First-principles data

| formula | system | theory | remark | shortest bond from adsorbate Mg to surface Ta [Å] | shortest bond from adsorbate C to surface Ta [Å] | shortest bond from adsorbate H to surface Ta [Å] | largest change in Mg-C bond length on adsorption [Å] | largest change in C-C bond length on adsorption [Å] | largest change in C-H bond length on adsorption [Å] |
|---|---|---|---|---|---|---|---|---|---|
| bis(cyclopentadienyl)magnesium adsorbed on a bare Ta(110) slab | molecular adsorption, coverage 0.81 nm⁻² | r2SCAN+rVV10 | partly dissociated, with a bond stretched by over 18%; at best metastable, as a reacted form is lower in r2SCAN+rVV10 | 2.83 | 2.11 | 2.07 | 2.502 | 0.139 | 0.067 |